Ni4Rh (101) [I4/m], 9.0 Å thick film; r2SCAN; work function 4.59 eV
Au8Sn (100) [I4/mmm], 8.8 Å thick film; PBEsol+D3(BJ)-ATM; work function 5.08 eV